Simulation summary

InGa3Al2N6 (space group Cm), point defect N_i^×, 24-atom simulation cell by LDA => net spin magnetic moment per cell 1 μ_B, highest spin moment of any atom 0.618 μ_B
beta-trisilicon tetranitride, point defect O_N (site 1 of 2), on 1 of 16 sublattice sites by AM05 => calculated maximum bandgap in the neighbourhood of the Fermi energy 3.738 eV, calculated HOMO-LUMO energy gap ΔE_HL 0.000 eV [lab value: undoped Si3N4 (amorphous): band gap = 5.0 eV (stoichiometric)]
Ta2AsP (space group Imm2), neutral As vacancy, 36-atom cell by r2SCAN => mean density of states in a window of roughly ±0.4 eV centred on E_F 0.260 states/eV per atom
ThCr2Si2-type BaRh2As2 (space group I4/mmm) by PET-OMAD-S (machine-learned potential) => ΔE_f -0.82 eV per atom
HfTiN (space group Pmn2_1), (100) face, 7.9 Å thick layer by PBE => mean density of states in a window of roughly ±0.2 eV centred on E_F 0.849 states/eV per atom
K (elemental potassium) (space group Im-3m), (111) face, 9.0 Å thick layer by PBEsol => work function 2.17 eV [lab value: K (Im-3m): work function = 2.3 eV (approximate)]
Sn3Si5C4Ge4 (space group P3m1), point defect Vac_Sn^× (next to 3 C), 48-atom simulation cell by r2SCAN => average outward breathing displacement of the defect's nearest neighbours -0.157 Å, largest atomic shift in the host crystal 2.449 Å
BeGeAsP (space group Pm) by AM05 => mean density of states in a window of roughly ±0.4 eV centred on E_F 0.060 states/eV per atom